Computed values

| Compound | Space group | System | Theory | e²qQ/h for ⁶⁹Ga [MHz] | Nuclear quadrupole coupling asymmetry η | Spin-up minus spin-down electron count in the atom's Voronoi cell [electrons] | s-orbital spin population in the atom's PAW sphere [electrons] | net p-electron spin within the atom's projector augmented-wave sphere [electrons] |
|---|---|---|---|---|---|---|---|---|
| wurtzite GaN | P63mc | Ru on Ga's site, charge 0, spin 1/2, about Cs symmetry, nucleus: Ga with 4 N at 1.94 to 1.95 Å, 3.17 Å from the atom with the most spin, mean of 2 alike | HSE06 | -3.53 | 0.57 | 0.000 | -0.001 | -0.001 |